First-principles data

## 3C-silicon carbide in F4̄3m, cubic, Ru atom occupying a Si lattice site, total spin moment of 1 μB in the +1 charge state and 0 μB in the 0 charge state
HSE results
remark: such values missed their lab check
free-to-bound emission linewidth at 0 K (electron capture in charge state +1): 0.34 eV
emission bandwidth at 0 K for hole capture by a center of charge 0: 0.34 eV

## ordered Hf₀.₅Zr₀.₅O₂ in Pc, monoclinic, H in an interstitial position paired with an O vacancy defect, O position, neighbour shell 2 Hf + 1 Zr averaging 2.11 Å, spin moment 0 μB at q = +3, 1 μB at q = +2
HISS results
remark: one charge is never the lowest (negative U); the pair isn't bound at some charges; such values missed their lab check
free-to-bound emission linewidth at 0 K (electron capture in charge state +3): 0.50 eV